orthorhombic V<sub>5</sub>Nb (Cmmm) | PBEsol | lowest optical phonon frequency at Γ (imaginary shown as negative): 138.2 cm⁻¹ | electron-phonon interaction constant lambda: 1.342 | mean free path l<sub>e</sub> of conduction electrons at 300 K: 1.534 nm
orthorhombic Mo<sub>2</sub>TiTaP<sub>4</sub> (Amm2) | r2SCAN+SOC | computed bandgap: 0.0 eV